r²SCAN gives Y4ZnN3 (P63/mmc) a formation energy of -1.5 eV/atom.
r2SCAN+rVV10 gives Ag1 Ba1 La1 Se3 (Cmcm, no. 63) a formation energy of -1.9 eV/atom.
r2SCAN+rVV10 gives Bi1 Gd2 O2 (I4/mmm, no. 139) a formation energy of -2.9 eV/atom.
r²SCAN gives Co12Al36Br (Cm) (no spin) a formation energy of -0.3 eV/atom.
vdW-DF-cx predicts that ErMn2Ge2 (I4/mmm) has a formation energy of -0.5 eV/atom.
r²SCAN gives La1 Mg2 Si2 (P4/mmm, no. 123) a formation energy of -0.5 eV/atom.
r²SCAN predicts that Pt3 Si1 Y4 (Pm, no. 6) has a formation energy of -1.2 eV/atom.
LDA gives B19 MoIr (Pmma, no. 51) a formation energy of -0.4 eV/atom.
r²SCAN gives NaGdCu2P2 (P-3m1) a formation energy of -0.8 eV/atom.
r2SCAN+U predicts that GaCrSbO6 (P42nm) has a formation energy of -1.9 eV/atom.
r²SCAN predicts that Al3 Ba1 N20 O1 Si9 Sm5 (P1, no. 1) has a formation energy of -1.6 eV/atom.
r2SCAN+U gives Fe3 O6 Ti1 (P1, no. 1) a formation energy of -2.1 eV/atom.
r²SCAN gives N6 Ti5 Zr1 (C2/m, no. 12) a formation energy of -1.9 eV/atom.
r²SCAN predicts that Ba1 Cu1 Se3 Y1 (Cmcm, no. 63) has a formation energy of -1.8 eV/atom.
r²SCAN gives In2SeS2 (I41md) a formation energy of -0.7 eV/atom.
r²SCAN gives PbBi2S4 (Pnma) a formation energy of -0.5 eV/atom.